{"compound": "4H-SiC/SiO2 heterostructure formed on the polar faces (model no. 2)", "system": "C dangling bond (backed by three Si) (charge -1; 0.8 Å into the 4H-SiC from the interface at the C face (000-1) of 4H-SiC; nearest its centre are C at 0.0 Å, Si at 1.8 Å and Si at 1.8 Å) in a stack", "method": "PBEsol on HSE06 geometries", "remark": "atoms' shifts narrowly missed their lab check; one small model of the interface", "initial-state C 1s binding-energy shift caused by the defect (one atom 0.0 Å from the defect's centre) [eV]": -1.63, "initial-state Si 2p binding-energy shift caused by the defect (mean over 3 atoms 1.8 Å from the defect's centre) [eV]": -0.83, "initial-state C 1s binding-energy shift caused by the defect (mean over 3 atoms 3.0 Å from the defect's centre) [eV]": -0.60, "initial-state Si 2p binding-energy shift caused by the defect (one atom 3.0 Å from the defect's centre) [eV]": -0.46, "initial-state C 1s binding-energy shift caused by the defect (mean over 6 atoms 3.1 Å from the defect's centre) [eV]": -0.53, "initial-state O 1s binding-energy shift caused by the defect (mean over 2 atoms 3.2 Å from the defect's centre) [eV]": -0.67}